Simulation summary

formula & symmetry & system & method & result \\
\hline
GaAlPAs & Pmm2, No. 25 & +0.5% equibiaxial strain in (001) & DFT-PBEsol & static k value 12.7 \\
Al$_{4}$SbAs$_{3}$ & P-43m, No. 215 & uniaxial [001] strain of +3% & SCAN & conduction-band effective mass 0.16 m_0 \\